1. Li60AgNb11O58(O2) (Pm): DFT (r2SCAN) net moment 0.00 μB per atom
2. monoclinic Al3LaO6 (C2/c): hybrid DFT (HSE06) net moment 0.00 μB per atom